Ti4Mg2CN in P-3m1 by r²SCAN → atomic volume 15.0 Å³/atom
Ni6PtCo in P-6m2, neutral vacancy on the Ni sublattice (site 1 of 2), simulation box of 24 atoms by HSE (remark: doubtful: the cells may be in different spin or electronic states, so their differences needn't come from the stated change) → electronic density of states near the Fermi level (within about 0.4 eV) 0.337 states/eV per atom, spin polarization around the Fermi energy -35.19 %, cell spin magnetic moment 21.69 μB, maximum atom-resolved spin moment 2.264 μB
ZrSn3Se8 in P2/m by HSE06+D3 → average interlayer spacing 6.383 Å
NiNb2Ge2 in C2/m, (001) surface plane, slab thickness = 8.2 Å by vdW-DF3-opt1 (remark: doubtful: it includes the strain energy of another functional's geometry) → surface energy 2.09 J/m²
Al4GaAg2 in R-3m, Zn at the Ag position, 1 of 8 replaced by r²SCAN+SOC → electronic density of states near the Fermi level (within about 0.4 eV) 0.305 states/eV per atom
Cu2AgSrSb2 in P-3m1, K at the Sr position, 1 of 4 replaced by PET-OMat-S (machine-learned potential) → substitutional energy 1.32 eV
As2Te3, sheet by GGA-PBEsol → electron affinity 4.25 eV
AlScY2O6 in P21/c, (010) surface plane, slab thickness = 11.1 Å by HSE12 → ionization potential 7.35 eV